| Crystal | Case | Method | Remark | Et − Ev (+1/0), a-HfO2 [eV] | EC − Et (+1/0, a-HfO2) [eV] | Et − Ev (+1/0), a-SiO2 [eV] | EC − Et (+1/0, a-SiO2) [eV] |
|---|---|---|---|---|---|---|---|
| near-interfacial H_i defect in an a-HfO2/a-SiO2 stack | 3.8 Å into the amorphous HfO2 from interface 1, bonded to 1 O at charge +1, bonded to 3 Hf at charge -1 | HSE06 | one site in one model; one charge is only metastable; this method missed its lab check | 6.04 | -0.48 | 6.81 | 0.66 |